RuAl(110)/polar orthorhombic hafnia-type ZrO2(100) stack
functional: r2SCAN+rVV10
metal–substrate distance: 1.59 angstrom

Pd(111)/NaCl(001) stack
functional: r2SCAN+rVV10
metal–substrate distance: 2.75 angstrom

Cu(111) on KCl(001) (rock salt structure)
functional: r2SCAN+rVV10
metal–substrate distance: 2.90 angstrom

Ru(0001)/rutile-type TiO2(101) stack
functional: r2SCAN+rVV10
metal–substrate distance: 1.76 angstrom

TiN(001)/bixbyite-type In2O3(110) stack
functional: r2SCAN+rVV10
metal–substrate distance: 1.91 angstrom

Pd(001) on CaSnO3(001) (orthorhombic perovskite structure)
functional: r2SCAN+rVV10
metal–substrate distance: 1.59 angstrom

Ag(111) on Li3PO4(010) (lithiophosphate structure)
functional: r2SCAN+rVV10
metal–substrate distance: 2.72 angstrom

Rh(001)/MgO(001) stack
functional: r2SCAN+rVV10
metal–substrate distance: 2.46 angstrom

Rh(001) on Al2O3(100) (β-gallia structure)
functional: r2SCAN+rVV10
metal–substrate distance: 2.30 angstrom

Tl(0001)/anatase-type TiO2(101) stack
functional: r2SCAN+rVV10
metal–substrate distance: 2.46 angstrom

RuAl(110) on Li2O(111) (antifluorite structure)
functional: r2SCAN+rVV10
metal–substrate distance: 2.49 angstrom

AgMg(110)/Sc2O3(110) stack
functional: r2SCAN+rVV10
metal–substrate distance: 2.13 angstrom